DFT results

Formula, System, Method, Remark, Result
superlattice built from repeated rutile TiO2/GeO2 (100) bilayers, "2 and 1 cation planes in turn, stress-free, space group Pnnm, the ideal rutile cell's axes", DFT (PBEsol), the same calculation in PBEsol on the r2SCAN+rVV10 structure missed its lab check, optical permittivity along a 5.91; optical permittivity along b 5.92; optical permittivity along c 7.50
the gas-phase dissociative electron attachment e⁻ + AlCl2(dmae) → AlCl2 + dmae⁻, dmae: 2-dimethylaminoethoxo, B2GP-PLYP-D3(BJ)//ωB97X-D3(BJ), not checked against measurements, thermochemical threshold energy at 0 K 4.44 eV